Simulation summary

According to LAK with a full core hole on r2SCAN geometries, an O atom (neighbours Ga at 1.86 Å (which has 4 O), Ga at 1.88 Å (5 O), Zn at 1.96 Å (4 O)) in Ga-Zn-O in the amorphous phase (Ga:Zn at. ratio 1:2) (defect-free, quenched sample 5, 1 eV broadening, energy scale calibrated to ZnO's measured peak) (remark: not checked against measurements; a learned potential made the glass) has a peak cross-section of the O K-edge absorption (1st of 2 peaks) of 1.28 Mb and a peak cross-section of the O K-edge absorption (2nd of 2 peaks) of 0.47 Mb.
At the r2SCAN with a full core hole level, an O atom (neighbours Ga at 1.86 Å (which has 5 O), Ga at 1.92 Å (5 O), In at 2.24 Å (5 O)) in In-Ga-O in the amorphous phase (In:Ga at. ratio 3:1) (defect-free, quenched sample 6, 1 eV broadening, energy scale calibrated to ZnO's measured peak) (remark: not checked against measurements; a learned potential made the glass) shows a peak cross-section of the O K-edge absorption (1st of 3 peaks) of 1.09 Mb, a peak cross-section of the O K-edge absorption (2nd of 3 peaks) of 0.61 Mb and a peak cross-section of the O K-edge absorption (3rd of 3 peaks) of 0.58 Mb.
According to r2SCAN with a full core hole, an O atom (neighbours Ga at 2.08 Å (which has 5 O), In at 2.14 Å (6 O), In at 2.19 Å (6 O), In at 2.22 Å (6 O)) in amorphous In-Ga oxide (In:Ga = 2:1) (defect-free, quenched sample 6, 1 eV broadening, energy scale calibrated to ZnO's measured peak) (remark: not checked against measurements; a learned potential made the glass) has a peak cross-section of the O K-edge absorption (1st of 3 peaks) of 1.32 Mb, a peak cross-section of the O K-edge absorption (2nd of 3 peaks) of 0.85 Mb and a peak cross-section of the O K-edge absorption (3rd of 3 peaks) of 0.36 Mb.
According to r2SCAN with half a core hole, an O atom (neighbours Ga at 1.86 Å (which has 4 O), Ga at 2.02 Å (5 O), In at 2.12 Å (6 O), In at 2.18 Å (6 O)) in amorphous oxide with a metal composition of In:Ga:Zn = 3:2:1 (defect-free, quenched sample 5, 1 eV broadening, energy scale calibrated to ZnO's measured peak) (remark: not checked against measurements; a learned potential made the glass) has a peak cross-section of the O K-edge absorption (1st of 2 peaks) of 1.25 Mb and a peak cross-section of the O K-edge absorption (2nd of 2 peaks) of 0.90 Mb.
At the r2SCAN with half a core hole level, the mean spectrum of 64 random O atoms in amorphous Ga-Zn oxide (Ga:Zn = 2:1) (defect-free, 1 eV broadening, energy scale calibrated to ZnO's measured peak) (remark: not checked against measurements; a learned potential made the glass) shows a peak cross-section of the O K-edge absorption (the only peak) of 1.07 Mb.
At the r2SCAN with a full core hole level, an O atom (neighbours Ga at 1.82 Å (which has 4 O), In at 2.12 Å (6 O), In at 2.15 Å (6 O)) in In-Ga-O in the amorphous phase (In:Ga at. ratio 1:2) (defect-free, quenched sample 6, 1 eV broadening, energy scale calibrated to ZnO's measured peak) (remark: not checked against measurements; a learned potential made the glass) shows a peak cross-section of the O K-edge absorption (1st of 4 peaks) of 1.08 Mb, a peak cross-section of the O K-edge absorption (2nd of 4 peaks) of 0.91 Mb, a peak cross-section of the O K-edge absorption (3rd of 4 peaks) of 0.64 Mb and a peak cross-section of the O K-edge absorption (4th of 4 peaks) of 0.46 Mb.
According to LAK with a full core hole on r2SCAN geometries, an O atom (neighbours Ga at 1.91 Å (which has 6 O), Zn at 1.99 Å (5 O), In at 2.10 Å (6 O)) in amorphous oxide with a metal composition of In:Ga:Zn = 1:4:1 (defect-free, quenched sample 4, 1 eV broadening, energy scale calibrated to ZnO's measured peak) (remark: not checked against measurements; a learned potential made the glass) has a peak cross-section of the O K-edge absorption (1st of 2 peaks) of 0.87 Mb and a peak cross-section of the O K-edge absorption (2nd of 2 peaks) of 0.79 Mb.
According to LAK with a full core hole on r2SCAN geometries, an O atom (neighbours Zn at 1.94 Å (which has 4 O), Zn at 1.97 Å (3 O), Zn at 2.07 Å (4 O), Zn at 2.17 Å (5 O); 2.73 Å from the defect) at an O vacancy (charge +2; the missing O was bonded to 1 In and 3 Zn; nearest metals Zn at 2.0 Å, Zn at 2.2 Å, In at 2.4 Å, Zn at 2.7 Å and Zn at 3.3 Å) in In-Zn-O in the amorphous phase (In:Zn at. ratio 1:2) (1 eV broadening, energy scale calibrated to ZnO's measured peak) (remark: not checked against measurements; a learned potential made the glass; includes a lasting rearrangement of the glass) has a peak cross-section of the O K-edge absorption (1st of 3 peaks) of 0.84 Mb, a peak cross-section of the O K-edge absorption (2nd of 3 peaks) of 0.56 Mb and a peak cross-section of the O K-edge absorption (3rd of 3 peaks) of 0.77 Mb.
According to r2SCAN with half a core hole, an O atom (neighbours Ga at 1.75 Å (which has 3 O), Ga at 1.81 Å (4 O); 2.66 Å from the defect) at an O vacancy (charge +2; the missing O was bonded to 3 Ga; nearest metals Ga at 2.4 Å, Ga at 2.5 Å, Ga at 2.7 Å, Ga at 3.1 Å and Ga at 3.7 Å) in amorphous Ga2O3 (1 eV broadening, energy scale calibrated to ZnO's measured peak) (remark: not checked against measurements; a learned potential made the glass; includes a lasting rearrangement of the glass) has a peak cross-section of the O K-edge absorption (1st of 5 peaks) of 0.55 Mb, a peak cross-section of the O K-edge absorption (2nd of 5 peaks) of 0.66 Mb, a peak cross-section of the O K-edge absorption (3rd of 5 peaks) of 1.10 Mb, a peak cross-section of the O K-edge absorption (4th of 5 peaks) of 0.92 Mb and a peak cross-section of the O K-edge absorption (5th of 5 peaks) of 0.41 Mb.
At the r2SCAN with half a core hole level, an O atom (neighbours In at 2.06 Å (which has 5 O), In at 2.07 Å (6 O), In at 2.15 Å (6 O)) in In-Zn-O in the amorphous phase (In:Zn at. ratio 5:1) (defect-free, quenched sample 7, 1 eV broadening, energy scale calibrated to ZnO's measured peak) (remark: not checked against measurements; a learned potential made the glass) shows a peak cross-section of the O K-edge absorption (1st of 3 peaks) of 1.27 Mb, a peak cross-section of the O K-edge absorption (2nd of 3 peaks) of 0.84 Mb and a peak cross-section of the O K-edge absorption (3rd of 3 peaks) of 0.76 Mb.
According to r2SCAN with half a core hole, an O atom (of a hydroxyl; neighbours Ga at 1.88 Å (which has 4 O), Zn at 2.00 Å (5 O); H at 0.966 Å; 0.97 Å from the defect) at interstitial H (charge +1; as a hydroxyl; nearest metals Ga at 2.4 Å, Zn at 2.4 Å, Ga at 3.0 Å, Zn at 3.1 Å and Zn at 3.5 Å) in Ga-Zn-O in the amorphous phase (Ga:Zn at. ratio 1:1) (1 eV broadening, energy scale calibrated to ZnO's measured peak) (remark: not checked against measurements; a learned potential made the glass) has a peak cross-section of the O K-edge absorption (1st of 2 peaks) of 1.67 Mb and a peak cross-section of the O K-edge absorption (2nd of 2 peaks) of 0.66 Mb.
According to r2SCAN with a full core hole, an O atom (neighbours Ga at 1.82 Å (which has 4 O), Zn at 1.99 Å (5 O), In at 2.05 Å (6 O)) in reduced-density amorphous InGaZnO4 (ρ = 5.24 g cm⁻³) (defect-free, quenched sample 5, 1 eV broadening, energy scale calibrated to ZnO's measured peak) (remark: not checked against measurements; a learned potential made the glass) has a peak cross-section of the O K-edge absorption (1st of 4 peaks) of 1.07 Mb, a peak cross-section of the O K-edge absorption (2nd of 4 peaks) of 0.71 Mb, a peak cross-section of the O K-edge absorption (3rd of 4 peaks) of 0.54 Mb and a peak cross-section of the O K-edge absorption (4th of 4 peaks) of 0.49 Mb.